Computed values

## ordered In$_{0.5}$Ga$_{0.5}$S (P$\bar{3}$m1), +1.5% biaxial strain in the (0001) plane
PBE+D3(BJ) results
remark: doubtful
static dielectric constant ε$_{0}$: 9.8

## ordered Sc$_{0.5}$In$_{0.5}$N (R$\bar{3}$m), -2% biaxial strain in the (0001) plane
DFT (PBE) results
static dielectric constant ε$_{0}$: 41.1